wurtzite AlN in P63mc, B on Al's site next to interstitial H, charge 0, spin 1/2, about Cs symmetry, nucleus: Al with 4 N at 1.87 to 1.90 Å, 4.78 Å from the atom with the most spin, mean of 2 alike / PBEsol on HSE06 geometries (remark: this charge is never the stable one) / ²⁷Al quadrupolar coupling constant 2.02 MHz / ∫(ρ↑ − ρ↓) dV over the atom's Voronoi cell 0.005 electrons